Within DFT-r2SCAN, the (11-20) surface of CoPd in P-6m2 (5.3 Å film) is found to have a calculated band gap of 0.00 eV. In the lab, bulk Pd0.5Co0.5 (alloy) shows a band gap of 0 eV (metallic, no gap). the tetragonal SrRh₂SiAs(100) surface in I4mm, no. 107 (8.2-Å-thick slab) was studied in DFT-PBEsol, where its calculated band gap equals 0.00 eV. the cubic TiNbWAl(110) surface in F4̄3m, no. 216 (4.5-Å-thick slab) was studied in DFT-HSE06, where its calculated band gap equals 0.00 eV. Within HISS, the (11-20) surface of Cd5S2Se3 in R3m (8.5 Å film) is found to have a calculated band gap of 2.73 eV. Within DFT-HSE06, orthorhombic ordered CdSe₀.₁₂₅Te₀.₈₇₅ in Pmm2, no. 25 is found to have a calculated band gap of 1.40 eV. orthorhombic Ba₂ZnH₆ in Fmmm, no. 69 was studied in DFT-HSE06, where its calculated band gap equals 2.69 eV. Within HISS, the monoclinic Tl₂ReCl₂Br₄(110) surface in C2/m, no. 12 (5.7-Å-thick slab) (remark: not the ground state) is found to have a calculated band gap of 3.21 eV. Zr3TiTe8 in R-3m was studied in r2SCAN+D3(BJ), where its calculated band gap equals 0.00 eV. A 2D sheet of rhombohedral Lu₂PbCl₂ in R3̄m, no. 166 (1-layer slab) was studied in HSE06+D3(BJ), where its calculated band gap equals 0.26 eV. the hexagonal SrCuSb(112̄0) surface in P6₃/mmc, no. 194 (8.9-Å-thick slab) was studied in optPBE-vdW, where its calculated band gap equals 0.68 eV. In4AlPAs4 in I-4m2 was studied in DFT-HSE06, where its calculated band gap equals 0.95 eV. the hexagonal K₂HfH₆(101̄0) surface in P6̄2m, no. 189 (16.3-Å-thick slab) was studied in DFT-HSE06, where its calculated band gap equals 3.91 eV. Within DFT-HSE06, the hexagonal Sc₃NiAl₃Si₂(101̄0) surface in P6̄2m, no. 189 (5.7-Å-thick slab) is found to have a calculated band gap of 0.00 eV. the tetragonal Sc₅SiTe₄(100) surface in I4/m, no. 87 (4.5-Å-thick slab) was studied in HSE12s, where its calculated band gap equals 0.00 eV. monoclinic Sn₂GeTe₃Se in Cm, no. 8 was studied in AM05, where its calculated band gap equals 0.00 eV. the orthorhombic Lu₂S₂Te(010) surface in Immm, no. 71 (10.4-Å-thick slab) was studied in SG4, where its calculated band gap equals 1.97 eV. Within optPBE-vdW, the orthorhombic SrY₃In₂(110) surface in Pmc2₁, no. 26 (4.7-Å-thick slab) is found to have a calculated band gap of 0.00 eV. the monoclinic Sc₃Te₄(001) surface in C2/m, no. 12 (18.8-Å-thick slab) was studied in r2SCAN+D3(BJ)-ATM, where its calculated band gap equals 0.00 eV. Within GW (G₀W₀@r2SCAN), the tetragonal Cs₂TlCl₅(100) surface in I4mm, no. 107 (11.6-Å-thick slab) is found to have a calculated band gap of 5.74 eV. The (001) surface of Ti2Rh3 in I4/mmm (7.5 Å film) was studied in DFT-HSE06, where its calculated band gap equals 0.00 eV. the rhombohedral ordered Mg₀.₂₅Cd₀.₅Hg₀.₂₅Te(112̄0) surface in R3m, no. 160 (9.2-Å-thick slab) was studied in HISS, where its calculated band gap equals 2.34 eV. ramsdellite TiO₂ was studied in DFT-HSE06, where its calculated band gap equals 4.12 eV. As measured, TiO2 (anatase, I41/amd) has a band gap of 3.3 eV (298 K, stated as direct). the cubic MgRhNiIn(110) surface in F4̄3m, no. 216 (8.8-Å-thick slab) was studied in r2SCAN+rVV10, where its calculated band gap equals 0.00 eV. Within DFT-HSE06, the Heusler ZrPd₂In(110) surface (4.6-Å-thick slab) is found to have a calculated band gap of 0.00 eV. In the lab, bulk ZrPd2In (Heusler, Fm-3m) shows a band gap of 0 eV (a metal, no gap).